First-principles data

compound  symmetry  case  functional  E<sub>form</sub> [eV]
Rh<sub>2</sub>Pt<sub>3</sub>  No. 139  neutral missing Rh atom, 45-atom cell, Rh-rich  r2SCAN+SOC  0.95